* ordered Mg0.5Zn0.5O [Pmc2_1, No. 26], iron substitutional on zinc (Fe_Zn), an ordered alloy: r²SCAN nearest-neighbour distance d_NN of Fe (neighbour: O), charge 0 1.99 angstrom, iron displacement from the lattice site in the 0 charge state 0.05 angstrom
* ferroelectric LiNbO3 [R3c, No. 161], iron substitutional on lithium (Fe_Li): r²SCAN (remark: this charge state isn't settled) nearest-neighbour distance d_NN of Fe (neighbour: O), charge +5 1.82 angstrom, iron displacement from the lattice site in the +5 charge state 0.21 angstrom